{"compound": "lanthanum silver oxide LaAgO2", "space_group": "R-3m", "system": "(01-12) surface, against: InP", "method": "r2SCAN", "ionization energy (IE) calculated with a semilocal XC functional [eV]": 5.18, "electron affinity Eea calculated with a semilocal XC functional [eV]": 1.87}
{"compound": "PdBi3", "space_group": "P-1", "system": "no spin", "method": "r2SCAN", "formation enthalpy [eV atom⁻¹]": -0.10}
{"compound": "Hg4Cd5Se4S5", "space_group": "C222", "method": "r²SCAN+rVV10", "magnetic moment per atom [Bohr magnetons per atom]": 0.00}
{"compound": "RbSiF5", "space_group": "P2_1/c", "method": "r²SCAN+rVV10", "modulus of rigidity [GPa]": 16, "Young modulus [GPa]": 40}
{"compound": "Ac-Pt-In compound AcPt4In", "space_group": "F-43m", "system": "H interstitial", "method": "r2SCAN", "binding energy of a single interstitial H atom [eV]": -0.31, "excess volume of the cell with one added H atom over the pristine cell [Å3]": 5.4, "change in the cell's net magnetic moment due to a single hydrogen interstitial [μB]": 0.00}
{"compound": "Rb5AgP2", "space_group": "P63/mmc", "system": "neutral Ag vacancy, Ag-rich", "method": "r2SCAN", "ΔEf [eV]": 1.44}
{"compound": "Ba12Zn11PdZr2S28", "space_group": "Fmm2", "method": "HSEsol", "calculated Eg (direct) [eV]": 1.61, "ρ [g/cm³]": 4.60}
{"compound": "manganese palladium iodide Mn2Pd5I", "space_group": "P-4m2", "method": "r2SCAN", "modulus of rigidity [GPa]": 21, "Young modulus [GPa]": 54}